Computed values

acetic acid adsorbed on Si(110), with one H on each top Si atom, coverage 0.80 per nm², reacted: C2H5O2 (with H from the surface, on Si) | HSE06-D3//r²SCAN+rVV10 (remark: not checked against measurements; other products may be lower) | E_ads for reactive adsorption from the gas phase (negative if exothermic) -1.05 eV
XeF2 on Si-CH3-terminated α-cristobalite SiO2(101) (4.9 Si-CH3 per nm²), coverage 0.61 per nm², reacted: split into XeCH3F (with CH3 from the surface, unbound) and F (on Si), 1 Xe-F bond opened | HSE06-D3//r²SCAN+rVV10 (remark: not checked against measurements; other products may be lower) | E_ads for reactive adsorption from the gas phase (negative if exothermic) -2.14 eV
SiMe3(NEt2) adsorbed on bare α-MoO3(010), coverage 0.77 per nm², reacted: its Si on 1 O, rearranged, and in the adsorbate 1 Si-C bond opened and 1 C-N bond formed | RPBE-D3//r²SCAN+rVV10 (remark: not checked against measurements; electrons probably enter the slab's conduction band, so it's sensitive to the cell and method; other products may be lower) | E_ads for reactive adsorption from the gas phase (negative if exothermic) -1.95 eV
B2H6 adsorbed on bare Mo(110), coverage 0.89 per nm², reacted: split into B2H5 (on Mo) and H (on Mo), 2 B-H bonds opened | vdW-DF2 (remark: the same calculation in r2SCAN+rVV10 missed its lab check) | E_ads for reactive adsorption from the gas phase (negative if exothermic) -2.00 eV
HCl adsorbed at the bare TiN(111) surface terminated by Ti atoms, coverage 1.08 per nm², reacted: split into Cl (on Ti) and H (on Ti), 1 Cl-H bond opened | vdW-DF2 (remark: the same calculation in r2SCAN+rVV10 missed its lab check; other products may be lower) | E_ads for reactive adsorption from the gas phase (negative if exothermic) -4.28 eV
XeF2(ads) on a-InGaZnO4, OH site density 6.9 /nm², coverage 0.86 per nm², reacted: split into Xe (unbound), F (on Ga and Zn) and F (on Ga), 2 Xe-F bonds opened | rev-vdW-DF2//r²SCAN+rVV10 (remark: not checked against measurements; one small patch, and a learned potential made the glass; the surface is metastable, as it has a lower form; other products may be lower) | E_ads for reactive adsorption from the gas phase (negative if exothermic) -1.39 eV
MeSO3H adsorbed on amorphous Si3N4 with 4.3 NH2 and 4.3 NH per nm², coverage 0.86 per nm², reacted: split into CH3SO3 (on Si) and H (on N), 1 O-H bond opened | ωB97M-V//r²SCAN+rVV10 (remark: not checked against measurements; one small patch, and a learned potential made the glass; the surface is metastable, as it has a lower form; other products may be lower) | E_ads for reactive adsorption from the gas phase (negative if exothermic) -1.92 eV
tricarbonyl(2,3-dimethylbutadiene)ruthenium adsorbed on W(110), with half a layer of O in threefold hollows (2×1), coverage 0.88 per nm², reacted: split into RuC8H10O2 (on W) and CO (on W), 1 Ru-C bond opened | r²SCAN+rVV10 (remark: not checked against measurements; other products may be lower) | E_ads for reactive adsorption from the gas phase (negative if exothermic) -2.00 eV
ZnEt2 adsorbed on Si0.5Ge0.5(100), with OH on each dimer's Si and H on its Ge, on alternate sides of the row, coverage 0.82 per nm², reacted: split into ZnC2H5 (on Ge and O) and C2H5 (on Si), 1 Zn-C bond opened | rev-vdW-DF2//r²SCAN+rVV10 (remark: not checked against measurements; one random arrangement of the alloy; other products may be lower) | E_ads for reactive adsorption from the gas phase (negative if exothermic) -1.15 eV
ZrCp(NMe2)3 adsorbed on bare Ir(111), coverage 0.98 per nm², reacted: split into ZrC9H17N2 (on Ir) and C2H6N (on Ir), 1 Zr-N bond opened | vdW-DF2 (remark: the same calculation in r2SCAN+rVV10 missed its lab check; other products may be lower) | E_ads for reactive adsorption from the gas phase (negative if exothermic) -1.52 eV
InCl3 on unpassivated, bare Ru(0001), coverage 0.99 per nm², reacted: split into InCl (on Ru) and 2 × Cl (on Ru), 2 In-Cl bonds opened | rev-vdW-DF2 (remark: the same calculation in r2SCAN+rVV10 missed its lab check; counts from the monomer, though the vapour can be largely dimers) | E_ads for reactive adsorption from the gas phase (negative if exothermic) -4.51 eV
Ti(OiPr)4 adsorbed on bare monoclinic ZrO2(-111), coverage 0.56 per nm², reacted: split into TiC9H21O3 (on O and Zr) and C3H7O (on Zr), 1 Ti-O bond opened | RPBE-D3//r²SCAN+rVV10 (remark: not checked against measurements; other products may be lower) | E_ads for reactive adsorption from the gas phase (negative if exothermic) -2.91 eV
SiI4 on clean α-Al2O3(0001), coverage 0.73 per nm², reacted: split into SiI3 (on Al and O) and I (on Al), 1 I-Si bond opened | rev-vdW-DF2//r²SCAN+rVV10 (remark: not checked against measurements; other products may be lower) | E_ads for reactive adsorption from the gas phase (negative if exothermic) -2.89 eV
SiMe3F adsorbed on bare cubic TaN(100), distorted, coverage 0.65 per nm², reacted: split into SiC3H9 (on N) and F (on Ta), 1 Si-F bond opened | r²SCAN+rVV10 (remark: this method missed its lab check; the thin slab distorts; the surface is metastable, as it has a lower form; other products may be lower) | E_ads for reactive adsorption from the gas phase (negative if exothermic) -1.68 eV
N2O on unpassivated, bare Ta(110), coverage 0.81 per nm², reacted: split into N2 (on Ta) and O (on Ta), 1 N-O bond opened | rev-vdW-DF2 (remark: the same calculation in r2SCAN+rVV10 missed its lab check; other products may be lower) | E_ads for reactive adsorption from the gas phase (negative if exothermic) -7.57 eV
O3 on unpassivated, bare Pt(111), coverage 0.94 per nm², reacted: split into O2 (on Pt) and O (on Pt), 1 O-O bond opened | rev-vdW-DF2 (remark: the same calculation in r2SCAN+rVV10 missed its lab check; other products may be lower) | E_ads for reactive adsorption from the gas phase (negative if exothermic) -3.35 eV